gas-phase reaction Mo(NtBu)2I2 → Mo(NtBu)2I + I / PBE0-D3(BJ) / Mo-L bond length in the reactant (L = leaving ligand, bound through I) 2.642 Å / cumulative Wiberg-Mayer bond order of the leaving ligand to the remaining fragment 0.81 / relaxed force constant of the breaking bond 165 N/m / q_Bader(leaving ligand) in the reactant -0.45 e / electronic bond dissociation energy without fragment relaxation 339 kJ mol⁻¹